First-principles data

| Crystal | System | Functional | Remark | Result |
|---|---|---|---|---|
| Al substituting for one N atom 4.3 Å below the (100) surface of TiN | - | BEEF-vdW on rescaled rev-vdW-DF2 geometries | the same calculation in rev-vdW-DF2 missed its lab check on pure metals; run without spin, though it may be magnetic | ΔE_sub for Al replacing N, bulk Al and gas-phase NH3 − 3/2 H2 references 7.68 eV |
| Zr-doped Rh(100) (one substitutional dopant, site 1.8 Å below the surface) | - | r2SCAN+rVV10 on rescaled rev-vdW-DF2 geometries | the same calculation in rev-vdW-DF2 missed its lab check on pure metals | reaction energy ΔE for host + Zr(s) → Zr-substituted host + Rh(s) -2.61 eV; E_seg (vs. equivalent site 3.7 Å deep, negative when this site is preferred) -0.51 eV |
| W in place of one Si atom 0.7 Å below the Si/Ti-terminated TiSi(210) surface | axes b < c < a | rev-vdW-DF2 | this method missed its lab check on pure metals | reaction energy ΔE for host + W(s) → W-substituted host + Si(s) 2.97 eV; E_seg (vs. equivalent site 5.0 Å deep, negative when this site is preferred) -0.19 eV |
| W_Si in C54-TiSi2(131) (Si/Ti termination, site depth 4.6 Å) | indices refer to a cell with a < b < c | rev-vdW-DF2 | this method missed its lab check on pure metals | reaction energy ΔE for host + W(s) → W-substituted host + Si(s) 1.99 eV |
| Hf in place of one Ni atom 4.0 Å below the ferromagnetic Ni(111) surface | - | RPBE on rescaled rev-vdW-DF2 geometries | the same calculation in rev-vdW-DF2 missed its lab check on pure metals | energy to replace one nickel atom with hafnium, using solid hafnium and ferromagnetic solid nickel as reservoirs -1.08 eV |
| Rh in place of one Si atom 3.3 Å below the Ni/Si-terminated NiSi(010) surface | axes b < a < c | RPBE on rescaled rev-vdW-DF2 geometries | the same calculation in rev-vdW-DF2 missed its lab check on pure metals | reaction energy ΔE for host + Rh(s) → Rh-substituted host + Si(s) 0.85 eV; E_seg (vs. equivalent site 5.0 Å deep, negative when this site is preferred) -0.90 eV |
| Mg in place of one Mo atom 2.3 Å below the Mo/Si-terminated tetragonal MoSi2(110) surface | - | rev-vdW-DF2 | this method missed its lab check on pure metals | reaction energy ΔE for host + Mg(s) → Mg-substituted host + Mo(s) 2.72 eV; E_seg (vs. equivalent site 4.6 Å deep, negative when this site is preferred) -0.33 eV |
| Si-terminated TaSi2(10-12) with one Ta atom 4.2 Å below the surface replaced by H | H relaxed to one side of the vacancy, including the energy of vacancy formation | BEEF-vdW on rescaled rev-vdW-DF2 geometries | the same calculation in rev-vdW-DF2 missed its lab check on pure metals | substitution energy of H for Ta, H from gaseous ½ H2, Ta returned to solid Ta 4.28 eV |
| H-doped Pd(111) (one substitutional dopant, site 4.5 Å below the surface) | H relaxed to one side of the vacancy, including the energy of vacancy formation | BEEF-vdW on rescaled rev-vdW-DF2 geometries | the same calculation in rev-vdW-DF2 missed its lab check on pure metals | substitution energy of H for Pd, H from gaseous ½ H2, Pd returned to solid Pd 1.04 eV |
| Ir-doped Mo(100) (one substitutional dopant, site 3.0 Å below the surface) | - | RPBE on rescaled rev-vdW-DF2 geometries | the same calculation in rev-vdW-DF2 missed its lab check on pure metals | reaction energy ΔE for host + Ir(s) → Ir-substituted host + Mo(s) 0.34 eV; E_seg (vs. equivalent site 4.6 Å deep, negative when this site is preferred) 0.26 eV |
| Si on Ru's site in amorphous Ru46W28N26 | mean over sites | r2SCAN | not checked against measurements; a learned potential made the glass; only 2 sites gave a value | formation energy of the substitutional atom, bulk Si and Ru references -0.95 eV |
| single Ir-for-Si substitution in the terminating Si plane of NiSi2(111) | structural relaxation displaces iridium from the site | BEEF-vdW on rescaled rev-vdW-DF2 geometries | the same calculation in rev-vdW-DF2 missed its lab check on pure metals | reaction energy ΔE for host + Ir(s) → Ir-substituted host + Si(s) 0.48 eV; E_seg (vs. equivalent site 4.6 Å deep, negative when this site is preferred) 0.62 eV |